sodium cuprate(III) (Cmcm, #63) / r²SCAN / formation energy -1.15 eV per atom